Co2NiRuSi8 (space group Cmmm) by PBEsol => largest Co–ligand distance in the first coordination shell 2.332 Å